{"formula": "additional H atom in a-Ta50N32O18", "case": "ensemble average over cells", "xc": "r²SCAN on a learned potential's geometries", "remark": "a learned potential made the glass; too high, as those sites weren't relaxed in DFT", "median energy of its other sites above the most stable [eV]": 1.31}
{"formula": "hydroxylated monoclinic ZrO2(-111) facet bearing 4.5 bridging OH groups per square nanometer", "case": "reaction [C6H5N]H* + MoO2Cl2 → [C6H5N]MoO2Cl* + HCl at a full inhibitor layer of aniline (bound by aniline + OH* → C6H6N* + H2O; 2.3 per nm²), less one molecule per cell,, 1.33 nm² supercell", "xc": "optB88-vdW//r²SCAN+rVV10", "remark": "not checked against measurements", "reaction energy (from the separated reactants to the separated products) [eV]": -1.61}
{"formula": "ZnI* + H* → Zn* + HI* on the Mo(110) surface", "xc": "r²SCAN+rVV10//rev-vdW-DF2", "remark": "this method puts whole depositions too far uphill; a bond is so stretched that an adsorbate may be little more than its pieces", "reaction energy (each species adsorbed separately) [eV]": 2.38}
{"formula": "the reaction SiCl* + H* → HCl* + Si* on Ir(111)", "xc": "r²SCAN+rVV10//rev-vdW-DF2", "remark": "not checked against measurements", "reaction energy (each species adsorbed separately) [eV]": 1.87}
{"formula": "monoclinic hafnium oxide", "case": "Nb atom occupying a Hf lattice site, charge -1, spin 1, about C1 symmetry, nucleus: Nb with 7 O at 2.11 to 2.28 Å, part of the defect and with the most spin", "xc": "HSE06", "remark": "transition-metal guests' couplings missed their lab check; much of the isotropic part may be the PAW potential's error; the PAW potential put a test molecule's isotropic part far off; the orbital term is left out, and may be large", "isotropic ⁹³Nb hyperfine coupling a [MHz]": -257}
{"formula": "reaction Mo((CH3)3CN)2(N(CH3)2)2(NH2)* + H* → Mo((CH3)3CN)2(N(CH3)2)(NH2)* + HN(CH3)2* on Mo/N-terminated β-Mo2N(001)", "xc": "rev-vdW-DF2", "remark": "this method puts whole depositions too far uphill", "reaction energy (each species adsorbed separately) [eV]": -1.82}
{"formula": "rock-salt niobium carbide", "xc": "HSE06", "remark": "not checked against measurements", "Fermi surface area summed over both spins [Å⁻²]": 42.6, "mean Fermi velocity [×10⁵ m/s]": 9.95, "density of states at the Fermi level [states/(eV atom)]": 0.301}
{"formula": "gas-phase ion-pair formation e⁻ + SiF3(OPh) → SiF2(OPh)⁺ + F⁻ + e⁻", "xc": "B2GP-PLYP-D3(BJ)//ωB97X-D3(BJ)", "remark": "not checked against measurements", "thermochemical threshold energy at 0 K [eV]": 11.42}
{"formula": "amorphous Si40O70 cell representing SiOₓ at x = 1.75", "case": "reaction Si-Si + HF → Si-F + H-Si of one molecule with one Si-Si bond, attack at Si bearing 3 O and 1 Si, leaving Si bearing 3 O and 1 Si at 100°, 109° and 120° to the reacting bond, one 2.29 Å bond chosen for low transition-state energy", "xc": "PBE0-D3(BJ) on r²SCAN+rVV10 geometries", "remark": "the same calculation in r2SCAN+rVV10 missed its lab check on reaction energies; the glass is a bond-switching model", "reaction energy (from the free gas and the empty glass, negative if favourable) [eV]": -0.95}
{"formula": "orthorhombic PtSi", "sg": "Pnma", "case": "r2SCAN structure, axes b < a < c", "xc": "PBEsol", "remark": "the lattice has imaginary phonons at 295 K in one or more functionals", "mean Fermi velocity [×10⁵ m/s]": 7.62}
{"formula": "zircon (ZrSiO4)", "case": "F atom occupying an O lattice site", "xc": "HSE06", "remark": "this method missed its lab check", "highest stable charge [e]": 1, "lowest stable charge [e]": -1}
{"formula": "a-InGaZnO4 model prepared by cooling at 270 K/ps", "case": "O atom (bonded to 1 In, 1 Ga and 1 Zn; 3.83 Å from the defect) (the higher in coupling of 2 such) at an O vacancy (charge +2; the missing O was bonded to 2 In and 1 Zn; nearest metals Zn at 2.0 Å, In at 2.5 Å, In at 2.6 Å, Zn at 2.8 Å and Zn at 3.0 Å)", "xc": "r2SCAN", "remark": "such values missed their lab check; a learned potential made the glass; includes a lasting rearrangement of the glass", "quadrupole coupling C_Q of ¹⁷O [MHz]": 5.02, "field-gradient asymmetry η": 0.56}
{"formula": "a-SiO2 with OH coverage of 4.1 nm⁻²", "case": "C atom (in a molecule with no bond to the surface; bonded to 2 F and C; one of 2 alike) of intact adsorbed hexafluorobutadiene, adsorbate coverage of 0.69 per nm²", "xc": "PBEsol ΔSCF on r²SCAN+rVV10 geometries", "remark": "not checked against measurements; one small patch, and a learned potential made the glass; the surface is metastable, as it has a lower form", "core-level C 1s binding-energy shift (relative to C bonded to 2 F and C in gaseous C4F6) [eV]": -0.70}
{"formula": "1,2,4-triazole adsorbed on bare Cu(111)", "case": "coverage 1.14 per nm², intact", "xc": "rev-vdW-DF2", "remark": "the same calculation in r2SCAN+rVV10 missed its lab check", "adsorption energy (negative if bound) [eV]": -0.78}
{"formula": "amorphous mixed oxide of indium, gallium and zinc in the atomic proportions 3:1:1", "case": "In atom (neighbours O at 2.12, 2.18, 2.19, 2.23, 2.25 and 2.30 Å; nearest metal Zn at 3.10 Å; 4.81 Å from the defect) at an O vacancy (charge +1; the missing O was bonded to 1 In and 3 Zn; nearest metals In at 2.1 Å, Zn at 2.2 Å, Zn at 2.5 Å, Zn at 2.7 Å and Zn at 3.3 Å)", "xc": "LAK on r²SCAN geometries", "remark": "not checked against measurements; a learned potential made the glass; it may ionize in a larger cell; the isotropic part lacks core polarization; this form is never the stable one in HSE06", "isotropic ¹¹⁵In hyperfine coupling [MHz]": 147, "principal ¹¹⁵In hyperfine value (smallest in size) [MHz]": 145, "principal ¹¹⁵In hyperfine value (middle in size) [MHz]": 145, "principal ¹¹⁵In hyperfine value (largest in size) [MHz]": 150}
{"formula": "Pb solute atom in the Σ9 (221)/[1-10] symmetric tilt GB of face-centred cubic Au", "case": "substitutional at the most open Au site, one solute per 0.77 nm²", "xc": "r2SCAN", "remark": "this method missed its lab check", "segregation energy from a substitutional site in bulk Au (negative if bound) [eV]": -0.53}
{"formula": "bare TiN(100) surface", "case": "reaction [CHO2]* + MoO2Cl2 → Cl* + [CHO2]MoO2Cl* at a full inhibitor layer of HCOOH (bound by HCOOH → CHO2* + ½ H2; 5.6 per nm²), 1.78 nm² supercell", "xc": "r²SCAN+rVV10", "remark": "not checked against measurements; in the adsorbed product the ligand only bridges to the surface", "reaction energy (from the separated reactants to the adsorbed products) [eV]": -0.28}
{"formula": "diamond cubic Si", "sg": "Fd-3m", "case": "Pt on Si's site next to interstitial Na, net spin 1 μB at charge 0 and 0 μB at charge -1", "xc": "HSE06 + one-dimensional multiphonon theory", "remark": "the spin is unsure; from an extrapolated curve; other routes probably dominate; such values missed their lab check badly, and real capture can be far faster", "direct multiphonon capture cross-section at 300 K (hole capture at charge -1) [cm²]": 2e-24, "direct multiphonon capture cross-section at 450 K (hole capture at charge -1) [cm²]": 6.8e-22, "direct multiphonon capture coefficient at 300 K (hole capture at charge -1) [cm³/s]": 3.1e-17}
{"formula": "quartz-type germanium dioxide", "case": "Ge monovacancy, charge -3, spin 1/2, about C1 symmetry, nucleus: O with 2 Ge at 1.74 to 1.91 Å, part of the defect, 3.72 Å from the atom with the most spin", "xc": "DD-PBE0 on HSE06 geometries", "remark": "this charge is never the stable one", "isotropic ¹⁷O hyperfine coupling a [MHz]": 0.00, "axial ¹⁷O hyperfine coupling b (A∥ = a + 2b) [MHz]": -0.21, "quadrupole coupling eQVzz/h of ¹⁷O [MHz]": -6.02, "net spin on the atom (in its Voronoi cell) [electrons]": 0.000}
{"formula": "gas-phase reaction Ni(CO)3(NMe3) → Ni(CO)3 + NMe3", "xc": "CCSD(T)//PBE0-D3(BJ)", "remark": "the program warned about an electronic state", "bond dissociation enthalpy at 298 K [kJ/mol]": 96.0}
{"formula": "gaseous SbClBr2⁻", "case": "doublet, anion of: dibromochloroantimony", "xc": "ωB97X-D3(BJ)", "harmonic wavenumber (mode 1 of 6 in ascending order) [cm-1]": 28, "harmonic wavenumber (mode 2 of 6 in ascending order) [cm-1]": 59, "harmonic wavenumber (mode 3 of 6 in ascending order) [cm-1]": 113, "harmonic wavenumber (mode 4 of 6 in ascending order) [cm-1]": 155, "harmonic wavenumber (mode 5 of 6 in ascending order) [cm-1]": 168, "harmonic wavenumber (mode 6 of 6 in ascending order) [cm-1]": 352}
{"formula": "polar orthorhombic (Pca21) HfO2 with La on 12.5% of the cation sites and compensating vacancies on 3.12% of the O sites", "case": "(001) film at -2% biaxial strain, one quasi-random Hf28La4O62 cell", "xc": "PBEsol", "remark": "not checked against measurements; the polar phase is strongly distorted", "lattice constant a [Å]": 5.156, "lattice constant b [Å]": 4.989, "lattice constant c [Å]": 5.217}
{"formula": "gaseous HfF(NMe2)3⁺", "case": "doublet, cation of: tris(dimethylamido)fluorohafnium", "xc": "ωB97X-D3(BJ)", "lowest Hirshfeld spin population on one dimethylamido ligand": 0.07, "highest Hirshfeld spin population on one dimethylamido ligand": 0.89}
{"formula": "amorphous Ga2O3", "case": "Ga atom (neighbours O at 1.84, 1.85, 1.86 and 1.95 Å; nearest metal Ga at 2.95 Å; 2.09 Å from the defect) at an O vacancy (charge +1; the missing O was bonded to 4 Ga; nearest metals Ga at 1.7 Å, Ga at 2.1 Å, Ga at 2.2 Å, Ga at 2.3 Å and Ga at 3.3 Å)", "xc": "r2SCAN", "remark": "not checked against measurements; a learned potential made the glass; this method's Ga and In couplings were 30 to 70% too small in two measured radicals; the isotropic part lacks core polarization; this form is never the stable one in HSE06", "isotropic ⁶⁹Ga hyperfine coupling [MHz]": 121, "principal ⁶⁹Ga hyperfine value (smallest in size) [MHz]": 109, "principal ⁶⁹Ga hyperfine value (middle in size) [MHz]": 111, "principal ⁶⁹Ga hyperfine value (largest in size) [MHz]": 144}
{"formula": "interstitial H near the interface of amorphous Al2O3 on β-Ga2O3(-201)", "case": "0.0 Å into the β-Ga2O3 from interface 2, bonded to 1 O at charge +1, bonded to 1 Ga at charge -1", "xc": "HSE06", "remark": "one site in one model; the H stays a proton, with its electrons on the stack's own atoms; its depth differs with its charge; this method missed its lab check", "effective correlation energy U (charge 0) [eV]": -2.17}
{"formula": "the aqueous cleavage of the Sn-O bond of Sn(OH)2F-OSn(OH)3 (a cluster model of SnO2) by HF with H3O⁺", "case": "3 further explicit waters, etchant at 1 mol/L, its parts already together, a path on which the metal first binds the new group", "xc": "ωB97M-V/SMD//B3LYP-D4", "remark": "this method missed its lab check; the change with temperature is unreliable; the metal has fewer neighbors than in many solids, so may react far more easily than its film; the metal may hold too few waters; ωB97M-V's barriers on metals are below measured ones; forms with a further bridge, which can be much lower, were left out", "Gibbs energy barrier at 80 °C (largest rise from the reactants or any minimum reached first) [kJ/mol]": 66.2, "log10 of the Eyring rate per bond in s⁻¹ (80 °C, 1 mol/L of preassociated etchant)": 3.1}
{"formula": "ordered Hf0.5Zr0.5O2", "sg": "Cmmm", "case": "In atom occupying a Hf lattice site", "xc": "r²SCAN with HSE06 band edges + a polaron self-interaction correction", "remark": "such peaks were too low in GaN; this method missed its lab check on levels", "emission peak if radiative (electron capture at charge 0) [eV]": 3.35}
{"formula": "rock salt Al0.75Sc0.25N with Y on 8.33% of the cation sites", "case": "stress-free, one quasi-random Al32Sc12Y4N48 cell", "xc": "LDA", "remark": "not checked against measurements", "lattice constant a [Å]": 4.222}
{"formula": "the gas-phase dissociation GeOF → GeO + F", "xc": "B2GP-PLYP-D3(BJ)//ωB97X-D3(BJ)", "remark": "not checked against measurements", "bond dissociation energy at 0 K [eV]": 2.29}
{"formula": "amorphous In2O3 (a-In2O3)", "case": "O atom (bonded to 4 In; 3.26 Å from the defect) at interstitial H (charge +1; as a hydroxyl; nearest metals In at 2.5 Å, In at 2.5 Å, In at 2.6 Å, In at 2.7 Å and In at 2.8 Å)", "xc": "LAK on r²SCAN geometries", "remark": "such values missed their lab check; a learned potential made the glass", "quadrupole coupling C_Q of ¹⁷O [MHz]": 1.89}
{"formula": "[Cu(C3H5NO2S)(H2O)3]⁰(aq)", "case": "square pyramidal, doublet, ligand bound by 1 amine N and 1 thiol S; ligand, in any protonation state: L-cysteinate", "xc": "B3LYP-D4/C-PCM with no outer waters", "highest harmonic wavenumber [cm-1]": 3824}
{"formula": "zircon-type hafnium silicate", "case": "N atom occupying an O lattice site adjacent to interstitial H, charge -1, spin 1/2, about C1 symmetry, nucleus: Si with 4 O at 1.61 to 1.63 Å, 3.68 Å from the atom with the most spin", "xc": "HSE06", "remark": "this charge is never the stable one; the isotropic part lacks core polarization", "principal ²⁹Si hyperfine value (smallest in size) [MHz]": -0.10, "principal ²⁹Si hyperfine value (middle in size) [MHz]": -0.77, "principal ²⁹Si hyperfine value (largest in size) [MHz]": -3.82}